Simulation summary

Q: What does r²SCAN+rVV10 give for a free-standing (110) film of 8 cation layers cut from monoclinic (P21/c) Hf0.5Zr0.5O2 (Hf and Zr in alternate planes, in-plane lattice relaxed, with areas as cut, bare) (remark: not checked against measurements)?
A: The surface energy (mean of both faces) is 1.77 J/m², the relative energy ΔE referenced to monoclinic P21/c bulk is 526.6 meV per cation, the polymorph energy of the bulk from which the slab was cut, measured from the monoclinic (P21/c) bulk is 0.4 meV per cation and the abs(E<sub>vac</sub>(top face) − E<sub>vac</sub>(bottom face)) is 0.02 eV.

Task: estimate the one-shot HSE06 on r²SCAN+rVV10 orbitals and geometries result for a freestanding (111)-oriented monoclinic ZrO<sub>2</sub> (P21/c) thin film with a thickness of 5 cation layers (H<sub>2</sub>O uptake: 1 per 49 Å² per face) (remark: the same calculation in r2SCAN+rVV10 missed its lab check).
Answer: surface energy (mean of both faces, relative to the crystal and free H2O at 0 K) 0.78 J/m² and [E(slab + n H<sub>2</sub>O) − E(bare slab) − n E(H<sub>2</sub>O)]/n -1.430 eV

Q: What does r²SCAN on r²SCAN+rVV10 geometries give for a free-standing (112) film of 8 cation layers cut from tetragonal (P42/nmc) HfO2 (indexed on a 3.6 × 3.6 × 5.2 Å cell, with 3 H2O taken up on each face per 36 Å² cell) (remark: the same calculation in r2SCAN+rVV10 missed its lab check; it may have no barrier to the lower form; only metastable)?
A: The surface energy (mean of both faces, relative to the crystal and free H2O at 0 K) is -0.24 J/m² and the [E(slab + n H<sub>2</sub>O) − E(bare slab) − n E(H<sub>2</sub>O)]/n is -1.567 eV.

Task: estimate the one-shot HSE06 on r²SCAN+rVV10 orbitals and geometries result for an unsupported ultrathin film of rutile-phase TiO<sub>2</sub> (P42/mnm) consisting of 6 cation planes parallel to (100) (2×2 periodicity, 3 × (oxygen exchanged for NH) on each of the two faces per 54 Å² cell) (remark: not checked against measurements).
Answer: surface energy (mean of both faces, relative to the crystal and free NH3 and H2O at 0 K) 1.67 J/m² and ΔE per O → NH substitution vs. the bare slab (NH<sub>3</sub> in, H<sub>2</sub>O out, negative if favorable) 1.035 eV